Computed values

ferroelectric orthorhombic HfO2, C_{O}–La_{Hf}, lowest formation energy configuration for each q
functional: DD-r2SCAN
remark: not checked against measurements
relaxation volume in charge state 0: 17.1 Å3

sapphire (Al2O3), C_{Al}–Ca_{Al}, lowest formation energy configuration for each q
functional: r2SCAN meta-GGA
remark: not checked against measurements
relaxation volume ΔV_rel of the -1 charge state, Fermi energy at the valence band edge: 14.4 Å3
relaxation volume ΔV_rel of the -1 charge state, Fermi energy at the conduction band edge: 6.5 Å3